Relaxed structures from a DFT study of Ir(Me-amd)(CO)2 adsorbed on Ir(111) precovered with 5.0 C2H5 per nm²

They can include metastable forms and reference structures, such as a clean host or a free molecule. Learned potentials proposed many of the starting structures, and made any amorphous part.

A slab (C16H40Ir150), relaxed in rev-vdW-DF2 with the first 100 atoms held:
206
Lattice="13.643 0 0 -6.8215 11.8152 0 0 0 27.5" pbc="T T F"
Ir 1.364 0.788 6
Ir 4.093 0.788 6
Ir 6.821 0.788 6
Ir 9.55 0.788 6
Ir 12.279 0.788 6
Ir 0 3.151 6
Ir 2.729 3.151 6
Ir 5.457 3.151 6
Ir 8.186 3.151 6
Ir 10.914 3.151 6
Ir -1.364 5.514 6
Ir 1.364 5.514 6
Ir 4.093 5.514 6
Ir 6.822 5.514 6
Ir 9.55 5.514 6
Ir -2.729 7.877 6
Ir 0 7.877 6
Ir 2.729 7.877 6
Ir 5.457 7.877 6
Ir 8.186 7.877 6
Ir -4.093 10.24 6
Ir -1.364 10.24 6
Ir 1.364 10.24 6
Ir 4.093 10.24 6
Ir 6.822 10.24 6
Ir 0 0 8.228
Ir 2.729 0 8.228
Ir 5.457 0 8.228
Ir 8.186 0 8.228
Ir 10.914 0 8.228
Ir -1.364 2.363 8.228
Ir 1.364 2.363 8.228
Ir 4.093 2.363 8.228
Ir 6.822 2.363 8.228
Ir 9.55 2.363 8.228
Ir -2.729 4.726 8.228
Ir 0 4.726 8.228
Ir 2.729 4.726 8.228
Ir 5.457 4.726 8.228
Ir 8.186 4.726 8.228
Ir -4.093 7.089 8.228
Ir -1.364 7.089 8.228
Ir 1.364 7.089 8.228
Ir 4.093 7.089 8.228
Ir 6.821 7.089 8.228
Ir -5.457 9.452 8.228
Ir -2.729 9.452 8.228
Ir 0 9.452 8.228
Ir 2.729 9.452 8.228
Ir 5.457 9.452 8.228
Ir 0 1.575 10.456
Ir 2.729 1.575 10.456
Ir 5.457 1.575 10.456
Ir 8.186 1.575 10.456
Ir 10.914 1.575 10.456
Ir -1.364 3.938 10.456
Ir 1.364 3.938 10.456
Ir 4.093 3.938 10.456
Ir 6.822 3.938 10.456
Ir 9.55 3.938 10.456
Ir -2.729 6.301 10.456
Ir 0 6.301 10.456
Ir 2.729 6.301 10.456
Ir 5.457 6.301 10.456
Ir 8.186 6.301 10.456
Ir -4.093 8.665 10.456
Ir -1.364 8.665 10.456
Ir 1.364 8.665 10.456
Ir 4.093 8.665 10.456
Ir 6.821 8.665 10.456
Ir -5.457 11.027 10.456
Ir -2.729 11.027 10.456
Ir 0 11.027 10.456
Ir 2.729 11.027 10.456
Ir 5.457 11.027 10.456
Ir 1.364 0.788 12.684
Ir 4.093 0.788 12.684
Ir 6.821 0.788 12.684
Ir 9.55 0.788 12.684
Ir 12.279 0.788 12.684
Ir 0 3.151 12.684
Ir 2.729 3.151 12.684
Ir 5.457 3.151 12.684
Ir 8.186 3.151 12.684
Ir 10.914 3.151 12.684
Ir -1.364 5.514 12.684
Ir 1.364 5.514 12.684
Ir 4.093 5.514 12.684
Ir 6.822 5.514 12.684
Ir 9.55 5.514 12.684
Ir -2.729 7.877 12.684
Ir 0 7.877 12.684
Ir 2.729 7.877 12.684
Ir 5.457 7.877 12.684
Ir 8.186 7.877 12.684
Ir -4.093 10.24 12.684
Ir -1.364 10.24 12.684
Ir 1.364 10.24 12.684
Ir 4.093 10.24 12.684
Ir 6.822 10.24 12.684
Ir -0.001 0.011 14.907
Ir 5.465 0.014 14.909
Ir -1.354 2.354 14.908
Ir 1.359 2.359 14.904
Ir 4.108 2.361 14.909
Ir 6.812 2.369 14.931
Ir 9.552 2.361 14.898
Ir -2.729 4.739 14.913
Ir 0.001 4.728 14.885
Ir 2.734 4.734 14.913
Ir 5.467 4.716 14.904
Ir 8.177 4.718 14.907
Ir -4.08 7.084 14.897
Ir -1.374 7.098 14.928
Ir 1.371 7.084 14.905
Ir 4.082 7.081 14.905
Ir 6.822 7.099 14.904
Ir -2.712 9.443 14.902
Ir -0.008 9.444 14.916
Ir 5.471 9.444 14.91
Ir 8.176 9.443 14.914
Ir 2.733 9.463 14.909
Ir -4.092 11.814 14.89
Ir 1.374 11.811 14.902
Ir 4.085 11.803 14.908
Ir 8.2 6.311 17.044
Ir 2.717 1.573 17.062
Ir 8.197 1.571 17.071
Ir 10.908 1.569 17.071
Ir -1.353 3.934 17.063
Ir 1.359 3.939 17.061
Ir 4.095 3.943 17.068
Ir 9.555 3.919 17.063
Ir 0.001 6.291 17.061
Ir 5.447 6.297 17.054
Ir -4.084 8.665 17.058
Ir 1.37 8.652 17.055
Ir 4.106 8.658 17.06
Ir -5.448 11.033 17.067
Ir -2.744 11.03 17.054
Ir 0.018 11.042 17.053
Ir 5.463 11.023 17.062
Ir 5.43 1.571 17.231
Ir 6.847 3.966 17.234
Ir -2.724 6.281 17.233
Ir 2.723 6.299 17.244
Ir -1.359 8.7 17.231
Ir 6.84 8.662 17.24
Ir 2.726 11.016 17.241
Ir -0.009 1.575 17.256
C 6.982 4.312 19.341
C -1.209 9.016 19.34
C 5.333 1.399 19.353
C 0.056 1.679 19.387
C -2.822 6.128 19.356
C 2.556 6.252 19.371
C 7.022 8.524 19.362
C 2.736 10.679 19.353
H 7.083 5.401 19.491
H -0.334 9.665 19.518
H 2.203 9.728 19.528
H 5.48 0.337 19.594
H 0.472 2.671 19.628
H 2.36 5.2 19.637
H 9.859 5.654 19.593
H 1.65 6.827 19.625
H 7.892 7.875 19.563
H 3.79 10.503 19.625
H -2.673 10.621 19.624
H 0.796 0.928 19.7
H 3.163 1.414 19.652
H 6.213 1.933 19.725
H 9.094 3.834 19.669
H 5.996 4.03 19.741
H -1.607 4.338 19.669
H -2.879 7.157 19.725
H 6.128 7.984 19.703
H 11.614 2.189 19.811
H -0.96 8.031 19.763
H -5.591 10.409 19.765
H 11.972 0.458 19.93
H 3.931 3.003 19.856
H -0.706 5.854 19.852
H 4.672 6.228 19.899
H 3.936 7.85 19.911
H -3.339 9.01 19.889
H 7.893 0.126 19.972
C 4.074 1.922 20.025
H 8 2.499 20.025
C -1.686 5.379 20.032
C -2.429 9.618 20.023
H 6.287 10.485 19.961
H 9.484 0.918 20.066
C 12.383 1.461 20.116
C 8.097 3.591 20.081
C 3.752 6.786 20.138
C 7.166 9.84 20.104
C 2.136 11.78 20.206
H 4.12 1.751 21.117
H 8.1 3.878 21.15
H -1.847 5.335 21.127
H -2.252 9.729 21.11
H 12.529 1.567 21.208
H 3.579 6.7 21.227
H 7.282 9.66 21.19
H 2.206 11.511 21.277

A slab (C16H40Ir150), relaxed in rev-vdW-DF2 with the first 100 atoms held:
206
Lattice="13.643 0 0 -6.8215 11.8152 0 0 0 27.5" pbc="T T F"
Ir 1.364 0.788 6
Ir 4.093 0.788 6
Ir 6.821 0.788 6
Ir 9.55 0.788 6
Ir 12.279 0.788 6
Ir 0 3.151 6
Ir 2.729 3.151 6
Ir 5.457 3.151 6
Ir 8.186 3.151 6
Ir 10.914 3.151 6
Ir -1.364 5.514 6
Ir 1.364 5.514 6
Ir 4.093 5.514 6
Ir 6.822 5.514 6
Ir 9.55 5.514 6
Ir -2.729 7.877 6
Ir 0 7.877 6
Ir 2.729 7.877 6
Ir 5.457 7.877 6
Ir 8.186 7.877 6
Ir -4.093 10.24 6
Ir -1.364 10.24 6
Ir 1.364 10.24 6
Ir 4.093 10.24 6
Ir 6.822 10.24 6
Ir 0 0 8.228
Ir 2.729 0 8.228
Ir 5.457 0 8.228
Ir 8.186 0 8.228
Ir 10.914 0 8.228
Ir -1.364 2.363 8.228
Ir 1.364 2.363 8.228
Ir 4.093 2.363 8.228
Ir 6.822 2.363 8.228
Ir 9.55 2.363 8.228
Ir -2.729 4.726 8.228
Ir 0 4.726 8.228
Ir 2.729 4.726 8.228
Ir 5.457 4.726 8.228
Ir 8.186 4.726 8.228
Ir -4.093 7.089 8.228
Ir -1.364 7.089 8.228
Ir 1.364 7.089 8.228
Ir 4.093 7.089 8.228
Ir 6.821 7.089 8.228
Ir -5.457 9.452 8.228
Ir -2.729 9.452 8.228
Ir 0 9.452 8.228
Ir 2.729 9.452 8.228
Ir 5.457 9.452 8.228
Ir 0 1.575 10.456
Ir 2.729 1.575 10.456
Ir 5.457 1.575 10.456
Ir 8.186 1.575 10.456
Ir 10.914 1.575 10.456
Ir -1.364 3.938 10.456
Ir 1.364 3.938 10.456
Ir 4.093 3.938 10.456
Ir 6.822 3.938 10.456
Ir 9.55 3.938 10.456
Ir -2.729 6.301 10.456
Ir 0 6.301 10.456
Ir 2.729 6.301 10.456
Ir 5.457 6.301 10.456
Ir 8.186 6.301 10.456
Ir -4.093 8.665 10.456
Ir -1.364 8.665 10.456
Ir 1.364 8.665 10.456
Ir 4.093 8.665 10.456
Ir 6.821 8.665 10.456
Ir -5.457 11.027 10.456
Ir -2.729 11.027 10.456
Ir 0 11.027 10.456
Ir 2.729 11.027 10.456
Ir 5.457 11.027 10.456
Ir 1.364 0.788 12.684
Ir 4.093 0.788 12.684
Ir 6.821 0.788 12.684
Ir 9.55 0.788 12.684
Ir 12.279 0.788 12.684
Ir 0 3.151 12.684
Ir 2.729 3.151 12.684
Ir 5.457 3.151 12.684
Ir 8.186 3.151 12.684
Ir 10.914 3.151 12.684
Ir -1.364 5.514 12.684
Ir 1.364 5.514 12.684
Ir 4.093 5.514 12.684
Ir 6.822 5.514 12.684
Ir 9.55 5.514 12.684
Ir -2.729 7.877 12.684
Ir 0 7.877 12.684
Ir 2.729 7.877 12.684
Ir 5.457 7.877 12.684
Ir 8.186 7.877 12.684
Ir -4.093 10.24 12.684
Ir -1.364 10.24 12.684
Ir 1.364 10.24 12.684
Ir 4.093 10.24 12.684
Ir 6.822 10.24 12.684
Ir -0.002 0.011 14.907
Ir 2.729 0 14.888
Ir 5.462 0.015 14.906
Ir -1.354 2.356 14.908
Ir 1.359 2.36 14.91
Ir 4.107 2.364 14.911
Ir 6.809 2.371 14.929
Ir 9.552 2.361 14.892
Ir -2.729 4.739 14.912
Ir 0.002 4.727 14.888
Ir 2.735 4.737 14.913
Ir 5.467 4.72 14.908
Ir 8.175 4.719 14.907
Ir -4.081 7.084 14.899
Ir -1.376 7.097 14.929
Ir 1.371 7.084 14.904
Ir 4.082 7.083 14.912
Ir 6.82 7.101 14.91
Ir -2.714 9.441 14.902
Ir -0.009 9.442 14.91
Ir 5.471 9.445 14.911
Ir 8.177 9.445 14.915
Ir 2.732 9.463 14.907
Ir 1.373 11.811 14.901
Ir 4.086 11.803 14.906
Ir 8.193 6.308 17.048
Ir 1.367 8.661 17.05
Ir 0.007 11.037 17.043
Ir 2.726 1.576 17.065
Ir 8.196 1.575 17.061
Ir 10.914 1.571 17.066
Ir -1.351 3.934 17.065
Ir 1.365 3.947 17.068
Ir 4.097 3.941 17.073
Ir 9.558 3.916 17.056
Ir -0.003 6.291 17.061
Ir 5.446 6.298 17.067
Ir -4.088 8.662 17.06
Ir 4.101 8.674 17.062
Ir -5.45 11.034 17.065
Ir -2.75 11.025 17.052
Ir 5.458 11.025 17.07
Ir 5.437 1.561 17.231
Ir 6.849 3.957 17.239
Ir -2.73 6.276 17.237
Ir 2.716 6.306 17.247
Ir -1.361 8.696 17.229
Ir 6.83 8.652 17.239
Ir 2.722 11.031 17.233
Ir 0.006 1.57 17.251
C 5.452 1.253 19.343
C -1.212 8.965 19.345
C 0.063 1.673 19.381
C 7.037 4.179 19.356
C -2.874 6.097 19.356
C 2.504 6.506 19.363
C 7.019 8.516 19.361
C 2.503 10.999 19.357
H 5.653 0.185 19.518
H -0.325 9.592 19.538
H 0.75 2.499 19.626
H 9.169 3.765 19.642
H 7.127 5.26 19.561
H 9.772 5.688 19.574
H 1.445 6.743 19.558
H 3.089 7.394 19.646
H 7.793 7.757 19.565
H 1.482 11.353 19.576
H 3.298 1.179 19.713
H 6.326 1.798 19.71
H -0.947 1.984 19.69
H -1.781 4.226 19.669
H -2.869 7.123 19.737
H -0.982 7.967 19.748
H 7.428 9.484 19.683
H 2.547 9.937 19.653
H -2.649 10.587 19.652
H 1.458 0.035 19.791
H 10.334 1.061 19.837
H 6.067 3.858 19.764
H 8.145 2.348 19.86
H 2.321 4.411 19.935
H -0.793 5.684 19.894
H 5.373 7.176 19.858
H 4.941 8.901 19.914
H -3.345 8.984 19.883
H 4.03 2.768 20.003
C 8.185 3.437 20.024
H 3.985 5.039 20
C -1.803 5.268 20.044
C -2.426 9.574 20.032
H 4.542 11.436 19.98
H 6.569 11.409 19.952
C 0.47 0.407 20.115
C 4.203 1.687 20.091
C 5.749 8.179 20.122
C 3.521 11.814 20.136
C 2.929 5.298 20.177
H 8.179 3.615 21.117
H -1.991 5.22 21.134
H -2.252 9.66 21.122
H 0.525 0.594 21.204
H 4.294 1.442 21.167
H 5.94 8.191 21.212
H 3.304 11.767 21.22
H 2.81 5.504 21.258

A slab (C16H40Ir150), relaxed in rev-vdW-DF2 with the first 100 atoms held:
206
Lattice="13.643 0 0 -6.8215 11.8152 0 0 0 27.5" pbc="T T F"
Ir 1.364 0.788 6
Ir 4.093 0.788 6
Ir 6.821 0.788 6
Ir 9.55 0.788 6
Ir 12.279 0.788 6
Ir 0 3.151 6
Ir 2.729 3.151 6
Ir 5.457 3.151 6
Ir 8.186 3.151 6
Ir 10.914 3.151 6
Ir -1.364 5.514 6
Ir 1.364 5.514 6
Ir 4.093 5.514 6
Ir 6.822 5.514 6
Ir 9.55 5.514 6
Ir -2.729 7.877 6
Ir 0 7.877 6
Ir 2.729 7.877 6
Ir 5.457 7.877 6
Ir 8.186 7.877 6
Ir -4.093 10.24 6
Ir -1.364 10.24 6
Ir 1.364 10.24 6
Ir 4.093 10.24 6
Ir 6.822 10.24 6
Ir 0 0 8.228
Ir 2.729 0 8.228
Ir 5.457 0 8.228
Ir 8.186 0 8.228
Ir 10.914 0 8.228
Ir -1.364 2.363 8.228
Ir 1.364 2.363 8.228
Ir 4.093 2.363 8.228
Ir 6.822 2.363 8.228
Ir 9.55 2.363 8.228
Ir -2.729 4.726 8.228
Ir 0 4.726 8.228
Ir 2.729 4.726 8.228
Ir 5.457 4.726 8.228
Ir 8.186 4.726 8.228
Ir -4.093 7.089 8.228
Ir -1.364 7.089 8.228
Ir 1.364 7.089 8.228
Ir 4.093 7.089 8.228
Ir 6.821 7.089 8.228
Ir -5.457 9.452 8.228
Ir -2.729 9.452 8.228
Ir 0 9.452 8.228
Ir 2.729 9.452 8.228
Ir 5.457 9.452 8.228
Ir 0 1.575 10.456
Ir 2.729 1.575 10.456
Ir 5.457 1.575 10.456
Ir 8.186 1.575 10.456
Ir 10.914 1.575 10.456
Ir -1.364 3.938 10.456
Ir 1.364 3.938 10.456
Ir 4.093 3.938 10.456
Ir 6.822 3.938 10.456
Ir 9.55 3.938 10.456
Ir -2.729 6.301 10.456
Ir 0 6.301 10.456
Ir 2.729 6.301 10.456
Ir 5.457 6.301 10.456
Ir 8.186 6.301 10.456
Ir -4.093 8.665 10.456
Ir -1.364 8.665 10.456
Ir 1.364 8.665 10.456
Ir 4.093 8.665 10.456
Ir 6.821 8.665 10.456
Ir -5.457 11.027 10.456
Ir -2.729 11.027 10.456
Ir 0 11.027 10.456
Ir 2.729 11.027 10.456
Ir 5.457 11.027 10.456
Ir 1.364 0.788 12.684
Ir 4.093 0.788 12.684
Ir 6.821 0.788 12.684
Ir 9.55 0.788 12.684
Ir 12.279 0.788 12.684
Ir 0 3.151 12.684
Ir 2.729 3.151 12.684
Ir 5.457 3.151 12.684
Ir 8.186 3.151 12.684
Ir 10.914 3.151 12.684
Ir -1.364 5.514 12.684
Ir 1.364 5.514 12.684
Ir 4.093 5.514 12.684
Ir 6.822 5.514 12.684
Ir 9.55 5.514 12.684
Ir -2.729 7.877 12.684
Ir 0 7.877 12.684
Ir 2.729 7.877 12.684
Ir 5.457 7.877 12.684
Ir 8.186 7.877 12.684
Ir -4.093 10.24 12.684
Ir -1.364 10.24 12.684
Ir 1.364 10.24 12.684
Ir 4.093 10.24 12.684
Ir 6.822 10.24 12.684
Ir -0.002 0.008 14.908
Ir 5.462 0.013 14.908
Ir -1.355 2.355 14.907
Ir 1.357 2.356 14.905
Ir 4.106 2.361 14.91
Ir 6.809 2.371 14.93
Ir 9.55 2.363 14.893
Ir -2.729 4.74 14.912
Ir 0.002 4.726 14.883
Ir 2.734 4.735 14.913
Ir 5.466 4.719 14.903
Ir 8.175 4.721 14.909
Ir -4.081 7.085 14.903
Ir -1.375 7.099 14.928
Ir 1.371 7.084 14.902
Ir 4.082 7.083 14.907
Ir 6.821 7.101 14.909
Ir -2.715 9.441 14.908
Ir -0.01 9.444 14.915
Ir 5.469 9.445 14.913
Ir 8.176 9.443 14.917
Ir 2.731 9.464 14.906
Ir -4.092 11.812 14.892
Ir 1.371 11.812 14.904
Ir 4.085 11.804 14.904
Ir 0.004 11.045 17.05
Ir 2.72 1.569 17.062
Ir 8.193 1.575 17.064
Ir 10.91 1.575 17.064
Ir -1.35 3.933 17.061
Ir 1.363 3.936 17.058
Ir 4.096 3.942 17.069
Ir 9.559 3.921 17.056
Ir 0.002 6.289 17.055
Ir 5.446 6.292 17.056
Ir 8.195 6.317 17.053
Ir -4.086 8.664 17.071
Ir 1.375 8.658 17.05
Ir 4.09 8.665 17.063
Ir -5.453 11.028 17.069
Ir -2.744 11.023 17.062
Ir 5.452 11.03 17.066
Ir 5.432 1.572 17.23
Ir 6.853 3.963 17.237
Ir -2.72 6.277 17.238
Ir 2.719 6.298 17.245
Ir -1.35 8.693 17.235
Ir 6.826 8.657 17.234
Ir 2.724 11.032 17.232
Ir 0.003 1.568 17.253
C 7.096 4.228 19.345
C -1.013 8.918 19.338
C 5.351 1.427 19.354
C 0.041 1.702 19.383
C -2.809 6.091 19.358
C 2.487 6.223 19.367
C 6.667 8.558 19.36
C 2.545 10.994 19.36
H 7.24 5.307 19.526
H -0.088 9.506 19.463
H 5.381 0.357 19.6
H 0.654 2.588 19.621
H 9.214 3.739 19.611
H -1.762 4.187 19.636
H 2.247 5.174 19.61
H 9.83 5.713 19.598
H 1.595 6.825 19.606
H 6.183 7.598 19.584
H 5.957 9.351 19.646
H 1.53 11.357 19.595
H 3.203 1.657 19.683
H -0.994 1.931 19.683
H 6.29 1.858 19.716
H -2.756 7.116 19.737
H -0.792 7.905 19.709
H 2.588 9.931 19.651
H -2.441 10.533 19.723
H 1.582 0.222 19.849
H 10.388 1.049 19.838
H 4.113 3.172 19.825
H 6.12 3.963 19.779
H 8.14 2.362 19.865
H -0.73 5.617 19.856
H 8.648 7.852 19.903
H -5.16 9.624 19.934
H 4.601 11.423 19.936
H 6.747 11.414 19.949
C 4.161 2.087 20.028
C 8.223 3.452 20.011
C -1.748 5.226 20.019
H 4.583 6.109 19.959
H 3.913 7.757 19.97
C 0.55 0.484 20.134
C 7.961 8.679 20.14
C -2.135 9.558 20.14
C 3.584 11.798 20.123
C 3.678 6.701 20.176
H -3.039 8.938 20.166
H 4.21 1.949 21.126
H 8.238 3.648 21.101
H -1.918 5.173 21.112
H 0.545 0.677 21.224
H 7.754 8.639 21.228
H -1.812 9.727 21.184
H 3.395 11.737 21.212
H 3.468 6.606 21.258

A slab (C16H40Ir150), relaxed in rev-vdW-DF2 with the first 100 atoms held:
206
Lattice="13.643 0 0 -6.8215 11.8152 0 0 0 27.5" pbc="T T F"
Ir 1.364 0.788 6
Ir 4.093 0.788 6
Ir 6.821 0.788 6
Ir 9.55 0.788 6
Ir 12.279 0.788 6
Ir 0 3.151 6
Ir 2.729 3.151 6
Ir 5.457 3.151 6
Ir 8.186 3.151 6
Ir 10.914 3.151 6
Ir -1.364 5.514 6
Ir 1.364 5.514 6
Ir 4.093 5.514 6
Ir 6.822 5.514 6
Ir 9.55 5.514 6
Ir -2.729 7.877 6
Ir 0 7.877 6
Ir 2.729 7.877 6
Ir 5.457 7.877 6
Ir 8.186 7.877 6
Ir -4.093 10.24 6
Ir -1.364 10.24 6
Ir 1.364 10.24 6
Ir 4.093 10.24 6
Ir 6.822 10.24 6
Ir 0 0 8.228
Ir 2.729 0 8.228
Ir 5.457 0 8.228
Ir 8.186 0 8.228
Ir 10.914 0 8.228
Ir -1.364 2.363 8.228
Ir 1.364 2.363 8.228
Ir 4.093 2.363 8.228
Ir 6.822 2.363 8.228
Ir 9.55 2.363 8.228
Ir -2.729 4.726 8.228
Ir 0 4.726 8.228
Ir 2.729 4.726 8.228
Ir 5.457 4.726 8.228
Ir 8.186 4.726 8.228
Ir -4.093 7.089 8.228
Ir -1.364 7.089 8.228
Ir 1.364 7.089 8.228
Ir 4.093 7.089 8.228
Ir 6.821 7.089 8.228
Ir -5.457 9.452 8.228
Ir -2.729 9.452 8.228
Ir 0 9.452 8.228
Ir 2.729 9.452 8.228
Ir 5.457 9.452 8.228
Ir 0 1.575 10.456
Ir 2.729 1.575 10.456
Ir 5.457 1.575 10.456
Ir 8.186 1.575 10.456
Ir 10.914 1.575 10.456
Ir -1.364 3.938 10.456
Ir 1.364 3.938 10.456
Ir 4.093 3.938 10.456
Ir 6.822 3.938 10.456
Ir 9.55 3.938 10.456
Ir -2.729 6.301 10.456
Ir 0 6.301 10.456
Ir 2.729 6.301 10.456
Ir 5.457 6.301 10.456
Ir 8.186 6.301 10.456
Ir -4.093 8.665 10.456
Ir -1.364 8.665 10.456
Ir 1.364 8.665 10.456
Ir 4.093 8.665 10.456
Ir 6.821 8.665 10.456
Ir -5.457 11.027 10.456
Ir -2.729 11.027 10.456
Ir 0 11.027 10.456
Ir 2.729 11.027 10.456
Ir 5.457 11.027 10.456
Ir 1.364 0.788 12.684
Ir 4.093 0.788 12.684
Ir 6.821 0.788 12.684
Ir 9.55 0.788 12.684
Ir 12.279 0.788 12.684
Ir 0 3.151 12.684
Ir 2.729 3.151 12.684
Ir 5.457 3.151 12.684
Ir 8.186 3.151 12.684
Ir 10.914 3.151 12.684
Ir -1.364 5.514 12.684
Ir 1.364 5.514 12.684
Ir 4.093 5.514 12.684
Ir 6.822 5.514 12.684
Ir 9.55 5.514 12.684
Ir -2.729 7.877 12.684
Ir 0 7.877 12.684
Ir 2.729 7.877 12.684
Ir 5.457 7.877 12.684
Ir 8.186 7.877 12.684
Ir -4.093 10.24 12.684
Ir -1.364 10.24 12.684
Ir 1.364 10.24 12.684
Ir 4.093 10.24 12.684
Ir 6.822 10.24 12.684
Ir 0.005 0 14.893
Ir 2.739 0.004 14.932
Ir 8.185 -0.001 14.889
Ir 10.915 0.008 14.907
Ir 1.374 2.355 14.913
Ir 4.082 2.352 14.902
Ir 6.818 2.378 14.912
Ir 9.56 2.36 14.903
Ir 12.268 2.357 14.912
Ir -2.731 4.736 14.907
Ir -0.001 4.724 14.895
Ir 2.727 4.741 14.906
Ir 5.467 4.721 14.896
Ir 8.173 4.717 14.91
Ir -4.084 7.083 14.906
Ir -1.373 7.084 14.904
Ir 1.373 7.094 14.929
Ir 4.078 7.085 14.901
Ir 6.823 7.104 14.903
Ir 0.005 9.44 14.908
Ir 2.72 9.442 14.907
Ir 5.461 9.446 14.915
Ir 8.177 9.449 14.909
Ir -2.733 9.465 14.916
Ir -1.381 11.807 14.904
Ir 4.099 3.931 17.038
Ir 5.461 6.308 17.042
Ir -0.007 1.571 17.072
Ir 5.462 1.576 17.064
Ir 8.181 1.569 17.062
Ir -1.367 3.944 17.072
Ir 1.348 3.944 17.06
Ir 9.547 3.93 17.06
Ir -0.009 6.292 17.071
Ir 8.182 6.298 17.055
Ir -1.373 8.645 17.053
Ir -4.107 8.663 17.06
Ir 4.085 8.665 17.064
Ir -5.468 11.033 17.076
Ir 0.011 11.041 17.053
Ir 2.722 11.034 17.063
Ir 5.462 11.028 17.069
Ir 2.72 1.597 17.234
Ir 10.923 1.565 17.249
Ir 6.819 3.938 17.242
Ir -2.733 6.295 17.242
Ir 2.744 6.278 17.232
Ir 1.359 8.683 17.229
Ir 6.815 8.665 17.24
Ir -2.704 11.013 17.228
C 2.849 1.926 19.34
C 3.056 6.049 19.34
C 1.158 8.796 19.349
C -2.493 10.753 19.341
C 10.875 1.539 19.382
C 6.675 4.021 19.368
C -2.964 6.33 19.363
C 6.687 8.544 19.366
H 3.17 2.97 19.486
H 4.004 5.501 19.471
H -2.423 9.668 19.53
H 5.669 3.65 19.625
H 6.709 5.088 19.642
H 9.807 5.696 19.594
H -3.242 7.364 19.623
H 6.693 7.472 19.622
H 5.692 8.936 19.631
H 0.128 9.12 19.561
H -0.349 11.122 19.587
H 3.679 1.3 19.681
H 9.815 1.432 19.651
H 11.197 2.545 19.698
H 1.699 4.369 19.689
H 3.233 7.066 19.722
H 1.239 7.762 19.697
H 2.115 10.728 19.736
H 0.741 2.243 19.833
H -3.452 11.085 19.766
H 4.588 11.27 19.758
H 12.776 0.585 19.872
H 5.48 0.734 19.883
H 7.702 2.168 19.882
H 8.751 3.603 19.905
H -1.427 4.875 19.917
H -4.869 8.881 19.907
H 3.191 9.328 19.937
H -5.861 10.353 19.881
H -0.902 6.572 19.988
C -1.317 11.454 20.006
C 11.704 0.47 20.074
H 1.313 0.58 20.088
C 7.733 3.243 20.129
C 1.951 5.353 20.117
H 1.018 5.929 20.132
C 7.772 9.28 20.131
C 2.156 9.679 20.08
C 1.604 1.638 20.158
C -1.754 5.898 20.168
H -1.297 11.235 21.091
H 11.559 0.527 21.17
H 1.787 1.865 21.226
H 7.573 3.342 21.22
H 2.262 5.191 21.167
H 7.606 9.188 21.221
H 1.948 9.679 21.167
H -1.983 5.926 21.25
